bixbyite In2O3 (space group Ia-3), V_O, q = +1, S = 1/2, approximately C1 symmetry | r2SCAN on HSE06 geometries (remark: probably depends on the cell's size) | net spin magnetization summed over all In sites: 0.46 electrons | net spin magnetization summed over all O sites: 0.54 electrons
cubic InP (space group F-43m), P_i, charge state 0, total spin 1/2, point group approx. Cs | r2SCAN on HSE06 geometries | net spin magnetization summed over all In sites: 0.09 electrons | net spin magnetization summed over all P sites: 0.92 electrons
Si-I, In_Si-V_Si complex, q = -1, S = 1, approximate D3d symmetry | HSE06 | net spin magnetization summed over all In sites: -0.02 electrons | net spin magnetization summed over all Si sites: 2.02 electrons